First-principles data

| Compound | Symmetry | Case | Theory | Remark | Result |
|---|---|---|---|---|---|
| InGaZnO<sub>4</sub> | P2/m | Sn<sub>Ga</sub>-H<sub>i</sub> complex, with its cations ordered, net spin 1 μB at charge +1 and 0 μB at charge 0, in a metastable form at charge +1 | HSE06 + one-dimensional multiphonon theory | one charge is never the lowest (negative U); the pair isn't bound at some charges; one vibration describes it poorly; other routes probably dominate; such values missed their lab check badly, and real capture can be far faster | direct multiphonon capture cross-section at 300 K (hole capture at charge 0) 9.9e-17 cm²; direct multiphonon capture cross-section at 150 K (hole capture at charge 0) 1.4e-16 cm²; direct multiphonon capture cross-section at 450 K (hole capture at charge 0) 7.9e-17 cm²; direct multiphonon capture coefficient at 300 K (hole capture at charge 0) 8.1e-10 cm³/s; activation energy of the capture cross-section near 300 K (hole capture at charge 0) -0.01 eV |
| amorphous In-Ga-Zn oxide (In:Ga:Zn = 3:1:2) | - | O atom (of those within 4 Å) whose 1s level changes most at an O vacancy (charge +2) | HSE06 ΔSCF on r2SCAN geometries | not checked against measurements; a learned potential made the glass; some sites include a lasting rearrangement of the glass | scatter (1σ) of the core-level O 1s binding-energy shift (over 21 sites) 0.42 eV |
| thermal ALD of RhAl on Al/Rh-terminated RhAl(110) from RhCp(CO)2, then AlH3(N(CH3)3) | - | doses: 10 Pa for 2 s then 100 Pa for 10 s, with 5 s purges | a mean-field microkinetic model on r2SCAN+rVV10//rev-vdW-DF2 (worse than guessing on published processes) | this model missed its lab check; the model has no sink for the precursor's carbon, so any that stays limits growth; the cycles deposit an excess of the co-reactant's metal, with solid C favoured; the co-reactant alone keeps depositing its own metal | net Al growth per cycle (200 °C) 53 atoms/nm²; net Rh growth per cycle (200 °C) 0.035 atoms/nm² |
| zinc atom replacing indium in a free-standing InSe monolayer | - | - | r2SCAN+rVV10 | a lower bound, as the guest's own compounds aren't counted; not checked against measurements | formation energy when neutral (In-rich, with Zn from hcp Zn) 0.93 eV; formation energy when neutral (Se-rich, with Zn from hcp Zn) -0.27 eV |